- amorphous In-Ga-Zn oxide (In:Ga:Zn = 3:2:1), H atom (of a hydroxyl; nearest O at 0.978 and 2.36 Å; its O has Ga at 1.98 Å (which has 4 O), In at 2.17 Å (6 O)) at interstitial H (charge -1; as a hydroxyl; nearest metals Ga at 2.4 Å, In at 2.5 Å, In at 2.8 Å, In at 3.0 Å and In at 3.6 Å): LAK on r2SCAN geometries (remark: such values missed their lab check, which had only other elements; a learned potential made the glass; it may ionize in a larger cell; metals trap two of the electrons, and in HSE06 such forms are almost never as stable as charge +1) ²H quadrupolar coupling constant (C_Q) 0.263 MHz, EFG tensor asymmetry 0.09
- amorphous In-Ga-Zn-O (In:Ga:Zn = 5:1:6), H atom (of a hydroxyl; nearest O at 0.973 and 1.93 Å; its O has In at 2.26 Å (which has 6 O), In at 2.37 Å (6 O), In at 2.39 Å (5 O)) at interstitial H (charge -1; as a hydroxyl; nearest metals Zn at 2.6 Å, In at 2.7 Å, Ga at 2.8 Å, In at 2.9 Å and In at 2.9 Å): LAK on r2SCAN geometries (remark: such values missed their lab check, which had only other elements; a learned potential made the glass; it may ionize in a larger cell; metals trap two of the electrons, and in HSE06 such forms are almost never as stable as charge +1) ²H quadrupolar coupling constant (C_Q) 0.272 MHz, EFG tensor asymmetry 0.01
- a-InGaZnO$_{4}$, H atom (neighbours Ga at 1.62 Å (which has 2 O), Zn at 1.75 Å (4 O); nearest O at 2.21 and 2.47 Å) at an O vacancy with one H 2.6 Å away (charge -1; as H on metal; the missing O was bonded to 1 In, 1 Ga and 1 Zn; the metals nearest to the vacant site are In at 1.5 Å, Ga at 1.6 Å, Ga at 2.6 Å, Ga at 3.5 Å and Ga at 3.6 Å): r2SCAN (remark: such values missed their lab check, which had only other elements; a learned potential made the glass; the structure isn't a minimum in HSE06; metals trap two of the electrons, and in HSE06 such forms are almost never as stable as charge +1) ²H quadrupolar coupling constant (C_Q) 0.077 MHz, EFG tensor asymmetry 0.33
- amorphous In-Ga-Zn-O (In:Ga:Zn = 2:1:2), H atom (of a hydroxyl; nearest O at 0.978 and 2.03 Å; its O has Zn at 1.98 Å (which has 4 O), In at 2.31 Å (5 O), In at 2.49 Å (5 O)) at interstitial H (charge -1; as a hydroxyl; nearest metals Zn at 2.4 Å, In at 2.5 Å, Zn at 2.7 Å, In at 2.9 Å and In at 3.0 Å): HSE06 on r2SCAN geometries (remark: such values missed their lab check, which had only other elements; a learned potential made the glass; it may ionize in a larger cell; metals trap two of the electrons, and in HSE06 such forms are almost never as stable as charge +1) ²H quadrupolar coupling constant (C_Q) 0.266 MHz, EFG tensor asymmetry 0.01
- a-Ga-Zn-O (cation ratio Ga:Zn = 1:5), H atom (of a hydroxyl; nearest O at 0.993 and 2.90 Å; its O has Zn at 2.03 Å (which has 4 O), Zn at 2.07 Å (5 O), Zn at 2.24 Å (4 O)) at interstitial H (charge -1; as a hydroxyl; nearest metals Zn at 2.2 Å, Zn at 2.3 Å, Zn at 2.3 Å, Zn at 2.4 Å and Zn at 2.5 Å): LAK on r2SCAN geometries (remark: such values missed their lab check, which had only other elements; a learned potential made the glass; it may ionize in a larger cell; metals trap two of the electrons, and in HSE06 such forms are almost never as stable as charge +1) ²H quadrupolar coupling constant (C_Q) 0.219 MHz, EFG tensor asymmetry 0.07
- amorphous In-Ga-Zn-O (In:Ga:Zn = 2:1:3), H atom (of a hydroxyl; nearest O at 0.984 and 1.91 Å; its O has Zn at 2.10 Å (which has 4 O), In at 2.24 Å (6 O), In at 2.30 Å (6 O)) at interstitial H (charge +1; as a hydroxyl; nearest metals Zn at 2.4 Å, Zn at 2.4 Å, In at 2.5 Å, In at 2.6 Å and In at 2.7 Å): r2SCAN (remark: such values missed their lab check, which had only other elements; a learned potential made the glass) ²H quadrupolar coupling constant (C_Q) 0.239 MHz, EFG tensor asymmetry 0.07
- a-In-Zn-O (cation ratio In:Zn = 2:1), H atom (neighbours In at 2.01 Å (which has 3 O), In at 2.04 Å (5 O); nearest O at 2.52 and 2.62 Å) at an O vacancy holding one H (charge -1; as H on metal; the missing O was bonded to 4 In; nearest metals In at 1.7 Å, In at 2.4 Å, In at 2.5 Å, In at 2.5 Å and Zn at 2.8 Å): LAK on r2SCAN geometries (remark: such values missed their lab check, which had only other elements; a learned potential made the glass; it may ionize in a larger cell; metals trap two of the electrons, and in HSE06 such forms are almost never as stable as charge +1; includes a lasting rearrangement of the glass) ²H quadrupolar coupling constant (C_Q) 0.034 MHz, EFG tensor asymmetry 0.29
- amorphous In-Ga oxide (In:Ga = 2:1), H atom (neighbours In at 1.91 Å (which has 5 O), In at 1.95 Å (5 O); nearest O at 2.56 and 2.57 Å) at an O vacancy holding two H (charge 0; as two H on metals; the missing O was bonded to 4 In; nearest metals In at 2.2 Å, In at 2.2 Å, In at 2.3 Å, In at 2.4 Å and Ga at 3.7 Å): LAK on r2SCAN geometries (remark: such values missed their lab check, which had only other elements; a learned potential made the glass) ²H quadrupolar coupling constant (C_Q) 0.039 MHz, EFG tensor asymmetry 0.84
- a-In-Zn-O (cation ratio In:Zn = 1:3), H atom (neighbours In at 1.84 Å (which has 3 O), In at 1.87 Å (4 O); nearest O at 2.58 and 2.62 Å) at an O vacancy holding two H (charge 0; as two H on metals; the missing O was bonded to 3 In and 1 Zn; nearest metals In at 1.7 Å, Zn at 2.3 Å, In at 2.4 Å, In at 2.7 Å and In at 3.6 Å): LAK on r2SCAN geometries (remark: such values missed their lab check, which had only other elements; a learned potential made the glass) ²H quadrupolar coupling constant (C_Q) 0.071 MHz, EFG tensor asymmetry 0.28
- amorphous In-Ga-Zn-O (In:Ga:Zn = 2:3:1), H atom (neighbours In at 1.91 Å (which has 6 O), In at 2.06 Å (6 O); nearest O at 2.55 and 2.59 Å) at an O vacancy holding one H (charge +1; as H on metal; the missing O was bonded to 3 In and 1 Ga; nearest metals In at 2.3 Å, In at 2.4 Å, Ga at 2.4 Å, In at 2.5 Å and Ga at 2.8 Å): HSE06 on r2SCAN geometries (remark: such values missed their lab check, which had only other elements; a learned potential made the glass) ²H quadrupolar coupling constant (C_Q) 0.032 MHz, EFG tensor asymmetry 0.65
- a-In$_{2}$O$_{3}$, H atom (of a hydroxyl; nearest O at 0.974 and 2.05 Å; its O has In at 2.19 Å (which has 5 O), In at 2.31 Å (6 O), In at 2.47 Å (5 O)) at interstitial H (charge +1; as a hydroxyl; nearest metals In at 2.6 Å, In at 2.7 Å, In at 3.1 Å, In at 3.3 Å and In at 3.4 Å): r2SCAN (remark: such values missed their lab check, which had only other elements; a learned potential made the glass; includes a lasting rearrangement of the glass) ²H quadrupolar coupling constant (C_Q) 0.275 MHz, EFG tensor asymmetry 0.06
- amorphous Ga-Zn oxide (Ga:Zn = 2:1), H atom (of a hydroxyl; nearest O at 0.994 and 1.66 Å; its O has Ga at 1.86 Å (which has 5 O), Ga at 1.93 Å (5 O)) at interstitial H (charge -1; as a hydroxyl; nearest metals Ga at 2.4 Å, Ga at 2.4 Å, Ga at 2.7 Å, Zn at 2.8 Å and Ga at 3.1 Å): r2SCAN (remark: such values missed their lab check, which had only other elements; a learned potential made the glass; metals trap two of the electrons; includes a lasting rearrangement of the glass) ²H quadrupolar coupling constant (C_Q) 0.203 MHz, EFG tensor asymmetry 0.10
- a-In-Zn-O (cation ratio In:Zn = 1:2), H atom (of a hydroxyl; nearest O at 0.967 and 2.26 Å; its O has In at 2.18 Å (which has 6 O), In at 2.19 Å (6 O)) at an O vacancy holding two H (charge +2; as one H on metal and a hydroxyl; the missing O was bonded to 2 In and 2 Zn; nearest metals Zn at 1.9 Å, In at 2.4 Å, Zn at 2.7 Å, In at 2.7 Å and Zn at 3.1 Å): r2SCAN (remark: such values missed their lab check, which had only other elements; a learned potential made the glass) ²H quadrupolar coupling constant (C_Q) 0.296 MHz, EFG tensor asymmetry 0.06
- a-In-Ga-O (cation ratio In:Ga = 1:5), H atom (of a hydroxyl; nearest O at 1.040 and 1.42 Å; its O has Ga at 1.87 Å (which has 5 O), In at 2.19 Å (6 O)) at interstitial H (charge +1; as a hydroxyl; nearest metals Ga at 2.3 Å, Ga at 2.5 Å, In at 2.5 Å, Ga at 2.6 Å and Ga at 3.0 Å): r2SCAN (remark: such values missed their lab check, which had only other elements; a learned potential made the glass) ²H quadrupolar coupling constant (C_Q) 0.117 MHz, EFG tensor asymmetry 0.08
- a-In-Ga-O (cation ratio In:Ga = 1:1), H atom (neighbours Ga at 1.55 Å (which has 4 O), Ga at 1.73 Å (5 O); nearest O at 2.28 and 2.33 Å) at interstitial H (charge -1; as H on metal; nearest metals Ga at 1.5 Å, Ga at 1.7 Å, Ga at 2.9 Å, In at 3.0 Å and In at 3.3 Å): LAK on r2SCAN geometries (remark: such values missed their lab check, which had only other elements; a learned potential made the glass; usually not the lowest form at this charge) ²H quadrupolar coupling constant (C_Q) 0.109 MHz, EFG tensor asymmetry 0.16